Simulation summary

Crystal & Space group & Method & Mean atomic volume [Å3/atom] \\
\hline
NaTl$_{2}$Bi & Fm$\bar{3}$m & DFT-r2SCAN & 30.4 \\
K2Pb2Ge2O7 & R-3m & DFT-r2SCAN & 19.1 \\